CsLiZnSe2 in I-4m2 by r2SCAN meta-GGA → dimensionless Fröhlich parameter α (electrons) 1.367, electron Fröhlich polaron binding energy E_pol 28.6 meV, m_p* (large electron polaron) 0.294 m₀, Fröhlich coupling constant for holes 2.97, E_b of the large hole polaron 62.6 meV, hole large-polaron effective mass 1.996 m₀
ordered Cd0.25Zn0.75Se in P-43m, no. 215 by r2SCAN meta-GGA → dimensionless Fröhlich parameter α (electrons) 0.39, electron Fröhlich polaron binding energy E_pol 11.3 meV, m_p* (large electron polaron) 0.126 m₀, Fröhlich coupling constant for holes 0.96, E_b of the large hole polaron 27.9 meV, hole large-polaron effective mass 0.954 m₀